Computed values

## SnPbSeTe (#160), ε_biax = -3.6% in the (0001) plane
DFT (PBEsol) results
calculated Eg: 0.0 eV

## AuAgTe (#63), -4.5% [001] uniaxial strain, lateral dimensions fixed
DFT (PBEsol) results
lowest Γ-point phonon frequency excluding acoustic modes (imaginary reported as negative): 12.47 cm^-1

## B2 FeCo (#221), ε_biax = +2% in the (001) plane
DFT (PBE) results
spin polarization near the Fermi level: -56.45 %
largest single-site spin moment (m_max): 2.791 μ_B
elastic strain energy: 7.747 meV per atom
average in-plane normal stress (+ tensile, − compressive): 5.345 GPa
measured: unstrained FeCo (Pm-3m): ordered moment 2.9 μB (for Fe)

## ordered W0.5Mo0.5PI (#26)
r²SCAN+D3(BJ) results
average volume per atom: 22 Å3/atom